First-principles data

According to DFT (r2SCAN), LaAgZn2 (Fm-3m) has an a-axis length of 6.916 angstrom.
At the DD-RSH-CAM level, a neutral missing thallium atom (4-fold site) in Tl$_2$CuAsO$_4$ (P2$_1$, #4) (32-site supercell) shows a computed energy gap between occupied and unoccupied states of 1.994 eV, a total spin magnetic moment of the cell of 1 μB and a maximum local spin moment of 0.676 μB.
According to revTPSS, a neutral N vacancy (site 6 of 8) in SnGe2Si3N8 (Pm) (28-atom cell, from the pure elements) (remark: doubtful: it includes the strain energy of another functional's geometry) has a ΔE$_f$ of 2.87 eV.
At the hybrid DFT (HSE06) level, the Pt$_2$AuAg$_8$(100) surface (C2/m, #12) (14.0 Å thick film) (remark: doubtful: it includes the strain energy of another functional's geometry) shows a specific surface energy of 1.42 J m-2.
At the vdW-DF2 level, an arsenic dopant on a sulfur site (next to 2 Ac, 3 Na and 1 Y) in Na$_2$AcYS$_4$ (P2/m, #10) (on 1 of 16 sublattice sites) (remark: doubtful: differences from other cells or methods may come from unequal k-meshes, smearings or other settings) shows a maximum local spin moment of 0.303 μB.
At the DFT (PBEsol) level, a neutral missing oxygen atom in stishovite (SiO$_2$) (P4$_2$/mnm, #136) (in the oxygen-rich limit, using a cell of 24 atoms) shows a ΔE$_f$ of 6.55 eV.
According to DFT (PBEsol), the Ag$_2$S(001) surface (P2$_1$2$_1$2$_1$, #19) (10.6 Å thick film) has a specific surface energy of 0.45 J m-2.
At the DFT (LDA) level, ordered ZrCuAl$_{0.25}$Ga$_{0.75}$ (P-43m, #215) shows a N(E) within ~0.4 eV of E$_F$ of 0.212 states/eV per atom.
According to r²SCAN+D3(BJ), the (110) surface of MoCu5 (P4/mmm) (9.0 Å film) (remark: doubtful) has a N(E) within ~0.2 eV of E$_F$ of 0.466 states/eV per atom.
According to DFT (PBEsol), a neutral missing iridium atom (next to 6 Ca and 3 Sn) in CaIrSn (P31m, #157) (relative to the pure elements, supercell of 27 atoms) has a ΔE$_f$ of 0.28 eV.
At the DFT (PBEsol) level, the Na$_2$LiRhH$_6$(110) surface (Fm-3m, #225) (10.2 Å thick film) shows a VBM depth below vacuum of 5.43 eV.
At the WC level, a neutral Sn vacancy in PbSnSeTe (P2/m) (32-atom cell) shows a computed energy gap between occupied and unoccupied states of 0.000 eV.
At the hybrid DFT (HSE06) level, Sr$_2$UNiO$_6$ (Fm-3m, #225) shows an atomic volume of 13.7 Å³/atom.
At the HSEsol level, the (100) surface of YNi2SiP (I4mm) (7.7 Å film) shows a vacuum work function of 4.20 eV.
At the HISS level, the GaAl$_2$N$_2$P(11-20) surface (P3m1, #156) (8.3 Å thick film) (remark: doubtful: it includes the strain energy of another functional's geometry) shows a specific surface energy of 0.75 J m-2.
According to DFT (PBEsol), the (110) surface of Co2PtCu2 (Immm) (8.4 Å film) has a specific surface energy of 1.88 J m-2.
At the r²SCAN+rVV10 level, Zr$_3$FeN (Cmcm, #63) shows a formation enthalpy of -0.85 eV atom⁻¹.
According to WC, the (10-10) surface of CaHfN2 (R-3m) (9.4 Å film) has a vacuum work function of 3.33 eV.
At the PBEsol+SOC level, the CoPt$_3$Ni$_2$(100) surface (C2/m, #12) (6.5 Å thick film) shows a magnetization M of 0.75 μB/atom.
At the DFT (r2SCAN) level, MgYbGa$_4$ (P-6m2, #187) shows an atomic volume of 18.9 Å³/atom.
At the DFT (r2SCAN) level, neutral lithium in an interstitial position in VOF (P4$_1$2$_1$2, #92) (24-site supercell) shows a maximum displacement of a host atom from its unrelaxed position of 0.182 angstrom.
According to DFT (r2SCAN), Nb2MnFe2Al (Cmcm) has a compression modulus of 176 GPa.
At the DFT (PBEsol) level, the (110) surface of Ta8Co (I4/mmm) (6.8 Å film) shows a vacuum work function of 4.91 eV.
At the DFT (r2SCAN) level, the KAgF$_3$(100) surface (Pnma, #62) (6.2 Å thick film) shows a vacuum work function of 6.32 eV.